Computed values

- ZrMoN2 (zirconium molybdenum nitride) in Pnma: r2SCANh calculated band gap 0.00 eV
- Lu16Zr15SnO56 in Cm: HSE06 calculated band gap 5.69 eV
- B33 HfPt in Cmcm: r2SCAN+rVV10 calculated band gap 0.00 eV
- inverse spinel zinc orthostannate in Imma: HSE06 calculated band gap 2.86 eV